First-principles data

Q: What does MACE-MPA-0 (machine-learned potential) give for rhombohedral Y2TlGaO6 [R3]?
A: The lowest optical phonon at the zone centre (negative if imaginary) is 91.79 cm⁻¹.

Q: What does MACE-MPA-0 (machine-learned potential) give for hexagonal Zr3Si3N8 [P-6]?
A: The lowest optical phonon at the zone centre (negative if imaginary) is -211.9 cm⁻¹.

Q: What does PET-OMAD-S (machine-learned potential) give for rhombohedral ordered Sr0.5Ca0.5F2 [R-3m] (-1.5% biaxial strain in the (0001) plane)?
A: The lowest optical phonon at the zone centre (negative if imaginary) is 118.2 cm⁻¹.

Task: estimate the PET-MAD-S 1.6 (machine-learned potential) result for Ga5AsSb4 [R3m].
Answer: lowest optical phonon at the zone centre (negative if imaginary) 35.57 cm⁻¹

Q: What does SevenNet-l3i5 (machine-learned potential) give for monoclinic Tl6ClBr5 [C2/m]?
A: The lowest optical phonon at the zone centre (negative if imaginary) is -33.25 cm⁻¹.

Task: estimate the SevenNet-0 (machine-learned potential) result for CoRh [P-6m2].
Answer: lowest optical phonon at the zone centre (negative if imaginary) 110.5 cm⁻¹

Q: What does GFN1-xTB (tight binding) give for monoclinic W7Re [C2/m]?
A: The lowest optical phonon at the zone centre (negative if imaginary) is 73.04 cm⁻¹.

Q: What does GFN1-xTB (tight binding) give for tetragonal Si3C [P-4m2] (+2.4% biaxial strain in the (001) plane)?
A: The lowest optical phonon at the zone centre (negative if imaginary) is 180.9 cm⁻¹.